## Cu2HgSiS4 in #31, Fe_Hg defect, 1 out of 4
r2SCAN meta-GGA results
substitution energy: -0.53 eV

## AgCuGa4 in #123, Pb_Ag defect, 1 out of 4
DFT-LDA results
remark: doubtful: it includes the strain energy of another functional's geometry
substitution energy: 0.85 eV

## Mg5ZnIn2 in #12, Sn_In defect, 1 out of 8
r2SCAN+SOC results
remark: doubtful: it includes the strain energy of another functional's geometry
substitution energy: 0.10 eV

## In3N2P in Cc, Se substituting for P, 1 in 6
HSE06 hybrid DFT results
remark: doubtful: it includes the strain energy of another functional's geometry
substitution energy: -0.19 eV

## UAl3 in #221, Sn_Al defect, 1 out of 24
DFT (PBEsol) results
remark: not the ground state
substitution energy: -0.18 eV

## Pt3Ni5 in #65, Co_Pt defect (next to 8 Ni and 4 Pt), 1 out of 12
DFT (PBEsol) results
substitution energy: -0.01 eV

## C40 CrSi2 in #180, Be_Si defect, 1 out of 18
r2SCAN meta-GGA results
substitution energy: 0.08 eV

## CuB2C8N8, P_N defect (site 1 of 3) in a sheet, 1 out of 8
DFT-LDA results
remark: doubtful: it includes the strain energy of another functional's geometry
substitution energy: 1.61 eV

## stannite Cu2ZnGeTe4, Pt_Zn defect, 1 out of 4
r2SCAN meta-GGA results
remark: doubtful
substitution energy: 0.97 eV

## ZrTi4 in C2/m, W substituting for Ti, 1 in 24
PET-OMat-S (machine-learned potential) results
substitution energy: 0.51 eV

## CaRh2GaSi in #107, Al_Ga defect, 1 out of 5
BEEF-vdW results
substitution energy: -0.12 eV

## TaNi in P4/nmm, Mo substituting for Ta, 1 in 16
r2SCAN meta-GGA results
substitution energy: 0.76 eV

## Mg2NiCu in #225, Fe_Cu defect, 1 out of 8
DFT (PBEsol) results
substitution energy: 1.22 eV

## B7P2As3Sb2 in R3m, Ge substituting for P (site 1 of 2), 1 in 6
r2SCAN-L results
remark: doubtful: it includes the strain energy of another functional's geometry
substitution energy: 1.27 eV

## AgAsS in Pnma, Bi substituting for As, 1 in 8
r2SCAN+SOC results
remark: doubtful: it includes the strain energy of another functional's geometry
substitution energy: 0.26 eV

## NiAs-type SnCu in #194, Al_Sn defect, 1 out of 16
AM05 results
remark: doubtful: it includes the strain energy of another functional's geometry
substitution energy: 0.15 eV

## In4GaP4Sb in #8, Se_P defect (site 2 of 4), 1 out of 12
HSE06 hybrid DFT results
substitution energy: 0.31 eV

## RuCoNi6Si8 in #6, Ge_Si defect (site 7 of 8), 1 out of 16
HSE06 hybrid DFT results
substitution energy: 0.55 eV

## NiAs-type MgTe in #194, P_Mg defect, 1 out of 24
r2SCAN meta-GGA results
substitution energy: 4.24 eV

## InGaP2 in #115, Si_Ga defect (site 3 of 3), 1 out of 8
HSE06 hybrid DFT results
remark: doubtful: it includes the strain energy of another functional's geometry
substitution energy: 1.59 eV

## In3Ga3As2Sb4 in #25, Al_Ga defect (site 1 of 3), 1 out of 6
HSE06 hybrid DFT results
substitution energy: -0.08 eV

## CaCo2Ga3 in Cmcm, Ge substituting for Ga (9-fold site), 1 in 12
SG4 results
remark: doubtful: it includes the strain energy of another functional's geometry
substitution energy: -0.10 eV

## MnNiF6 in #148, Ti_Mn defect, 1 out of 4
HSE06 hybrid DFT results
remark: doubtful: it includes the strain energy of another functional's geometry
substitution energy: -5.99 eV

## RuB in #187, Mg_Ru defect, 1 out of 18
SevenNet-l3i5 (machine-learned potential) results
substitution energy: 1.52 eV

## Ca2SnO4 in Pbam, P substituting for Sn, 1 in 4
r2SCAN+D3(BJ)-ATM results
substitution energy: 2.14 eV

## RbFeS2O8 in #147, F_O defect (4-fold site), 1 out of 24
r2SCAN+rVV10 results
remark: not the ground state
substitution energy: -0.17 eV

## RhSbS3, Ni_Rh defect in a sheet, 1 out of 8
r2SCAN meta-GGA results
substitution energy: 0.37 eV

## CsCrSe2 in #166, Cl_Se defect, 1 out of 14
r2SCAN+rVV10 results
remark: doubtful: it includes the strain energy of another functional's geometry
substitution energy: -0.38 eV

## AgNCO in #11, Ge_N defect, 1 out of 8
r2SCAN+D3(BJ) results
substitution energy: 2.51 eV

## Ru3Sn7 in #229, Os_Ru defect, 1 out of 12
MACE-MPA-0 (machine-learned potential) results
substitution energy: 0.72 eV

## alpha′-Ag3In in #221, Hg_In defect, 1 out of 8
HSE06 hybrid DFT results
substitution energy: 0.14 eV

## BaHf4S8 in R-3m, Cl substituting for S (site 2 of 2), 1 in 16
r2SCAN meta-GGA results
substitution energy: 0.59 eV